Computed values

compound	space group	method	ΔHf [eV/atom]
In₂SnS₅	P1	r2SCAN+rVV10	-0.51
Ca₂ScPuO₆	P2₁/c	r2SCAN	-3.38
Ba₂Cu₃O₄Cl₂	I4/mmm	r2SCAN+U	-1.81
CaMg₁₂	I4/mmm	r2SCAN	-0.02
Na₂HgOCl₂	Cmcm	r2SCAN+rVV10	-1.49
LaSnF₇	P2₁/c	r2SCAN	-3.52
Ta₃O₈	Pmma	r2SCAN	-2.86
Ba5Mn3O12F	P63/m	r2SCAN+U	-2.57
RaSm₂Mn₂O₇	I4/mmm	r2SCAN+U	-2.95
RaSc2(SeO3)4	P-1	r2SCAN	-1.98
SO₂Cl₂ (sulfuryl dichloride)	Fdd2	r2SCAN+rVV10	-0.87
Co₅Ir	P-62m	r2SCAN	0.02
MgPd₄Zn₂Ga	P4/mmm	r2SCAN	-0.64
KPtSn₃	I4mm	r2SCAN	-0.40
Ba₃SrRhO₆	R-3c	r2SCAN	-2.46
SrPtSb2	P21/m	r2SCAN+rVV10	-0.84
RbTlSe₃	Cmc2₁	r2SCAN+rVV10	-0.61
Ca₈P₅H	I-4	r2SCAN	-1.24
ScMoAl	Amm2	r2SCAN	-0.31
Ir₄AlB₃	Pmmm	r2SCAN	-0.39
Mg5In5Sn2	C2/m	r2SCAN	-0.08
Rb₂TlGa₃F₁₂	R-3m	r2SCAN	-2.88
Pr₃Au₃Sb₄	I-43d	r2SCAN+rVV10	-1.01
CuPdSe₂	P-1	r2SCAN	-0.18
Cs₂NaLuBi₂	Ibam	r2SCAN+rVV10	-0.74
BaZn₂SbAs	P4/nmm	r2SCAN	-0.63
Sc13Sn2	P-1	r2SCAN	-0.19
ScNb₅	Cmmm	r2SCAN	0.10
Ra2InZrO6	Fm-3m	r2SCAN	-2.74
Rb₂MnO₄ (rubidium manganate(VI))	Pnma	r2SCAN+U	-1.69
Ge2SiSe6	C2/c	r2SCAN+rVV10	-0.32
VMo3Se8	P-6m2	r2SCAN+rVV10	-0.78